DFT results

r²SCAN run on ordered Hg0.8Cd0.2Se0.4Te0.6 (#44), +0.5% equibiaxial strain in (010) (remark: without LO-TO splitting) finished: highest zone-center phonon frequency = 166 cm⁻¹